First-principles data

a-SiCN:H with 21 at.% H (modeled as Si46N32C26H28), reaction Si-C + HF → Si-F + H-C of one molecule with one Si-C bond, at one 2.03 Å bond picked for a low transition state, with the attacked Si bonded to 2 N and 2 C, and the leaving C to 4 Si at angles of 112°, 121° and 131° to the bond, with the molecule beside it, before it reacts; r2SCAN+rVV10 (remark: the glass is a bond-switching model); internuclear distance r between the attacked silicon and the leaving carbon 2.08 Å; internuclear distance r between the attacked silicon and the fluorine of the attacking molecule 2.80 Å; F–H distance (F from the molecule, H the transferred atom) 0.97 Å; C···H distance (leaving atom to transferred atom) 1.85 Å
a-SiCN:H with 39 at.% H (modeled as Si36N22C28H54), reaction Si-CH3 + H2O → Si-OH + CH4 of one molecule with one Si-CH3 bond, single representative site, Si-C length 1.87 Å, attacked Si coordination 2 N + 2 C, leaving C coordination 3 H + 1 Si, angles at C of 110, 111 and 113 deg to the bond, intact molecule beside it; r2SCAN+rVV10 (remark: the glass is a bond-switching model); internuclear distance r between the attacked silicon and the leaving carbon 1.87 Å; internuclear distance r between the attacked silicon and the oxygen of the attacking molecule 4.40 Å; O–H distance (O from the molecule, H the transferred atom) 0.97 Å; C···H distance (leaving atom to transferred atom) 4.32 Å